First-principles data

Formula  Space group  Functional  Formation energy [eV atom⁻¹]  measured
Ta₂Au  Fmmm, no. 69  DFT (r2SCAN)  -0.12  -
Sc₃Zr₂TiN₆  C2/m, no. 12  DFT (r2SCAN)  -2.07  -
La₂PdCuAs₂O₂  P4̄m2, no. 115  DFT (r2SCAN)  -1.99  -
Ba₂PbYCu₃O₇  Cm, no. 8  DFT (r2SCAN)  -2.01  -
Mg₃AgZn₂  P4/mmm, no. 123  DFT (r2SCAN)  -0.12  -
Sr2ZrTaO6  C2/m  DFT (r2SCAN)  -3.35  -
Ti₈CN₂  C2/m, no. 12  DFT (r2SCAN)  -0.92  -
σ-Ta2Al  P42/mnm  DFT (r2SCAN)  -0.30  formation enthalpy -34.2 kJ/mol, or -0.118 eV/atom (298 K, Knudsen effusion mass spectrometry)